Zr₃Cr₂N₅ (C2/m), (100) surface plane, 13.1 Å film
functional: DFT-PBEsol
density of states N(E) averaged over approximately EF ± 0.2 eV: 0.344 states/eV per atom
spin polarisation in the vicinity of the Fermi level: -17.17 %
maximum spin magnetic moment on a single atom: 2.269 μ_B

ordered Hf₀.₂₅Zr₀.₇₅Se₂ (P1)
functional: LAK
conduction-band effective mass: 1.46 m0

In₅Sn₆ (C2/m)
functional: HISS
density of states N(E) averaged over approximately EF ± 0.4 eV: 0.408 states/eV per atom

BaMg2Zn2Ge2 (R-3m), (11-20) surface, 8.9 Å film
functional: DFT-PBEsol
workfunction: 3.5 eV

BaSr3Rh4Co4Sn8 (I4mm)
functional: DFT-PBEsol
average volume per atom: 21 A^3/atom

Pu (Fddd), (010) surface, 4.1 Å film
functional: PET-OMat-S (machine-learned potential)
surface energy: 1.5 J/m2

Hf₂RuSi₂ (C2/m)
functional: DFT-PBEsol
θD^el: 400.6 K

La₄Sn₂O (I4/mmm), (100) surface plane, 12.1 Å film
functional: r²SCAN+D3(BJ)-ATM
workfunction: 2.8 eV

Pt8Ge (I4/mmm), (100) surface, 8.3 Å film
functional: SCAN+rVV10
workfunction: 5.3 eV

Ga₂NbPO₈ (P4̄)
functional: PBEsol0
calculated bandgap energy: 7.2 eV

RhAu₂Bi₄ (C2/m), neutral missing Bi atom (v(Bi)) (site 1 of 3), 28-atom cell
functional: r²SCAN+SOC
density of states N(E) averaged over approximately EF ± 0.4 eV: 0.512 states/eV per atom

Ba₂SrTaO₆ (C2/m), (010) surface plane, 9.1 Å film
functional: hybrid DFT (HSE06)
workfunction: 6.0 eV

CsZn₄P₃ (P4/mmm), K-for-Cs substitution (K(Cs)), 1 in 4
functional: r²SCAN+SOC
substitution energy E_sub: 0.2 eV

SrGeN₂ (I4̄2d)
functional: DFT-PBEsol
conduction-band effective mass: 0.28 m0

Ti3In (Pm-3m), neutral Ti-on-In antisite, 32-atom cell, In-rich
functional: PET-OMat-S (machine-learned potential)
defect formation energy: 0.8 eV

ZnTa₂N₄ (I4₁/amd)
functional: r²SCAN+D3(BJ)-ATM
calculated largest gap near EF: 0.551 eV
calculated energy of the lowest unoccupied state relative to the highest occupied state: 0.551 eV

Al₂S₂Se (C2/m), 2D form, 4 layers
functional: HISS
calculated minimum direct band gap: 3.624 eV
directional harmonic mean hole mass ⟨1/mh*⟩⁻¹: 0.399 m0

LaYNi2O5 (Pm)
functional: hybrid DFT (HSE06)
θD^el: 443.7 K

PtOF₂, Se-for-F substitution (Se(F)) (2-fold site) in a sheet, 1 in 16
functional: hybrid DFT (HSE06)
substitution energy E_sub: 2.0 eV

L12-ordered Au₃Cu, Hf-for-Au substitution (Hf(Au)), 16.7% Hf
functional: MS-B86bl
density of states N(E) averaged over approximately EF ± 0.4 eV: 0.509 states/eV per atom

LiLa2FeO6 (R-3), Rh substituting for Fe, 1 in 4
functional: vdW-DF-cx
remark: not the ground state
total magnetic moment per cell: 11 μ_B
maximum spin magnetic moment on a single atom: 2.240 μ_B

Ti₄O₅ (I4/m), Sb-for-Ti substitution (Sb(Ti)), 1 in 16
functional: SG4
remark: doubtful: it includes the strain energy of another functional's geometry
substitution energy E_sub: 6.2 eV

Sc₇NiBr₁₂ (R3̄)
functional: DFT (r2SCAN)
calculated largest gap near EF: 0.388 eV
calculated energy of the lowest unoccupied state relative to the highest occupied state: 0.293 eV

Ta₄WMn₅ (P4/mmm), (101) surface plane, 11.8 Å film
functional: PET-OMat-S (machine-learned potential)
surface energy: 3.1 J/m2

Hf₂PtAu (P2₁/m)
functional: PET-OMAD-S (machine-learned potential)
bulk modulus K: 163 GPa

Ga₂SeTe₂ (Cc), P-for-Se substitution (P(Se)), 1 in 6
functional: DFT (r2SCAN)
total magnetic moment per cell: 1 μ_B
maximum spin magnetic moment on a single atom: 0.452 μ_B

LaYFe₂CGe₂ (Cm), (010) surface plane, 8.0 Å film
functional: DFT (r2SCAN)
remark: doubtful
surface energy: 1.6 J/m2

K₂BaBiH (P2/m), La-for-Ba substitution (La(Ba)), 1 in 6
functional: DFT (LDA)
remark: doubtful: it includes the strain energy of another functional's geometry
substitution energy E_sub: 0.7 eV

P-Ti₃AlC, Zn-for-Al substitution (Zn(Al)), 1 in 8
functional: DFT (r2SCAN)
substitution energy E_sub: 0.4 eV

CdHg₂Zn₃Se₆ (Pmm2), neutral Cd-on-Hg antisite (Cd(Hg)) (site 1 of 2), 24-atom cell
functional: hybrid DFT (HSE06)
calculated largest gap near EF: 1.316 eV
calculated energy of the lowest unoccupied state relative to the highest occupied state: 1.316 eV

V₁₁Cr (Cmmm), (010) surface plane, 6.3 Å film
functional: DFT (r2SCAN)
surface energy: 2.7 J/m2

Ba3Nb2CrO9 (P-3m1)
functional: SevenNet-0 (machine-learned potential)
polycrystalline shear modulus in the Voigt-Reuss-Hill approximation: 70.72 GPa
Young's modulus (Voigt–Reuss–Hill average): 176.2 GPa
C11: 212.7 GPa
C12: 68.93 GPa
C13: 65.58 GPa
C33: 214.2 GPa